{"formula": "C3H6CdO6", "sg": "C2/c, #15", "xc": "r2SCAN+rVV10", "calculated layer band gap [eV]": 4.84}
{"formula": "LaMg3Bi3", "sg": "R-3, #148", "case": "magnesium-on-lanthanum antisite (Mg_{La}), optimal growth conditions for forming the defect", "xc": "r2SCAN+rVV10 with HSE06 band edges", "formation energy with Fermi level at valence band top (charge 0) [eV]": 0.75, "formation energy with Fermi level at valence band top (charge -1) [eV]": 0.76}
{"formula": "In3TeBr7", "sg": "Cm, #8", "xc": "r2SCAN+rVV10", "exfoliation energy [meV/Å²]": 11.8, "exfoliation energy [meV/atom]": 58, "layer step in vacuum level [eV]": 0.18, "layer thickness between outermost nuclei [Å]": 3.42}
{"formula": "2H-BaNiO3", "sg": "P63/mmc", "case": "(11-20) surface, ending in O over BaNiO, from the bulk band edges", "xc": "r2SCAN+U", "electron affinity [eV]": 4.2}
{"formula": "SrFeRuO6(11-22)", "sg": "P312, #149", "case": "terminated by O over 2 O", "xc": "r2SCAN+U", "tensile surface stress averaged over directions [N/m]": 0.6}
{"formula": "ordered zinc-blende SiGe", "case": "interstitial fluorine (F_{i}) diffusion, charge state +1", "xc": "CCSD(T) embedded in RPA+", "remark": "At the lowest form or the saddle a carrier is only weakly bound, and spreads over much of the supercell; The program warned of gap_may_close; The region's orbitals weren't clearly set apart from the rest in both structures, so the two regions may not be alike; The program warned of embedding_orbital_count_uncertain and gap_may_close; not checked against measurements", "migration barrier (in all three dimensions) [eV]": 1.39}
{"formula": "AlCrF6(0001)", "sg": "R-3, #148", "case": "terminated by half a plane of Cr over 3 F", "xc": "r2SCAN+U", "calculated gap at face [eV]": 2.64}
{"formula": "Si0.381Sn0.619O2", "sg": "P42/mnm, #136", "case": "configurationally random alloy", "xc": "r2SCAN", "mean nearest neighbour distances (Sn–O) [Å]": 2.05, "mean nearest neighbour distances (Si–O) [Å]": 1.84}